NiAl (space group Pm-3m), bound Br–vacancy pair, with the vacancy on the Ni site,, bromine with 8 Al and 6 Ni in its coordination shell | PBEsol on rescaled r²SCAN geometries (remark: not checked against measurements; the small cell strains the interstitial, raising its energy) | ZPE-uncorrected E_bind(Br_i–vacancy) with attraction taken as positive: 3.83 eV | trapping energy of interstitial bromine at the vacancy (positive if trapping is favourable, including r2SCAN zero-point energy): 3.85 eV
TiSi2 (space group Fddd), bound Br–vacancy pair, with the vacancy on the Ti site,, 4 Ti and 10 Si around Br, with one Si hop giving V_Si + Si_Ti | RPBE on rescaled r²SCAN geometries (remark: not checked against measurements) | ZPE-uncorrected E_bind(Br_i–vacancy) with attraction taken as positive: 2.57 eV | trapping energy of interstitial bromine at the vacancy (positive if trapping is favourable, including r2SCAN zero-point energy): 2.57 eV
W (space group Im-3m), vacancy-trapped bromine, Br in 14-fold W coordination | PBEsol on rescaled r²SCAN geometries (remark: not checked against measurements; the small cell strains the interstitial, raising its energy) | ZPE-uncorrected E_bind(Br_i–vacancy) with attraction taken as positive: 10.06 eV | trapping energy of interstitial bromine at the vacancy (positive if trapping is favourable, including r2SCAN zero-point energy): 10.11 eV